{"formula": "O vacancy with 2 N in place of 2 O beside it near the interface of Al2SiO5 on GaN(0001)", "case": "Ga-face (0001) GaN/a-Al₂SiO₅ interface 1, 0.8 Å into the Al₂SiO₅", "xc": "r²SCAN", "remark": "one site in one model; a lower structure may be missing; involves a charge at which two N have bonded as N2 or its anion; the defect moves or rebonds away from this site; includes a wider rearrangement of the stack; an unsure charge correction; not checked against measurements", "passivation energy relative to molecular N₂ and O₂, E_F at GaN mid-gap, negative when exothermic [eV]": 7.76}
{"formula": "O-vacancy complex with 2 N in place of 2 neighboring O, near the interface between amorphous SiO₂ and the amorphous InGaZnO₄ beneath it", "case": "2.2 Å from interface 1 on the amorphous InGaZnO₄ side", "xc": "r²SCAN", "remark": "one site in one model; a lower structure may be missing; not checked against measurements", "passivation reaction energy, atom exchange with N₂ and O₂ molecules, negative for an exothermic reaction, with the Fermi level at mid-gap of amorphous InGaZnO₄ [eV]": 8.82}